Simulation summary

Within DFT-r2SCAN, a Sn-for-P substitution (Sn_P) in As4 Ca3 P2 Sr3 (space group P6̄2m, hexagonal) (substituted fraction x = 1/6) is found to have a lattice constant a of 8.026 Å, a lattice constant c of 6.119 Å, a mean distance from the doped site to its nearest neighbour of 2.636 Å and a change in volume per atom of 2.030 %.
Within DFT-PBEsol, a (112̄0)-oriented Ba1 Ge1 O6 Os1 surface (space group P312, trigonal) (slab thickness = 7.7 Å) is found to have an ionization energy of 5.59 eV.
Sc7 Si16 W1 (space group Cc, monoclinic) (distant dopant pair) was studied in BEEF-vdW (remark: doubtful: it includes the strain energy of another functional's geometry), where its interaction energy of the pair (negative for attraction) equals 0.072 eV.
Within DFT-r2SCAN, a neutral Zr vacancy (site 3 of 3) in Zr5C4N (space group Immm) (30-atom cell) is found to have a density of states within about 0.4 eV of the Fermi level of 0.209 states/eV per atom.
Within DFT-HSE06, a neutral Au-site vacancy (V_Au) (5-fold site) in Ag1 Au3 La2 Sn4 (space group P4̄m2, tetragonal) (30-site supercell, all Δμ = 0 relative to the elemental phases) (remark: doubtful: it includes the strain energy of another functional's geometry) is found to have a defect formation energy of 0.93 eV.
Within DFT-HSE06, a neutral Si vacancy (site 7 of 11) in Ge4Si11C (space group Cm) (32-atom cell) is found to have a density of states within about 0.4 eV of the Fermi level of 0.110 states/eV per atom.
Within DFT-HSE06, the (001) surface of wolframite-type FeMoO4 (space group P2/c) (9.8 Å film) is found to have a net moment of 0.67 μB/atom.
Within HSE03, a thin film exposing the (001) face of Au1 Cu8 Ni2 (slab thickness of about 11 Å, indexed in the ordered cell, Cu atoms nearest the surface replaced with Ag) is found to have a work function of 4.13 eV.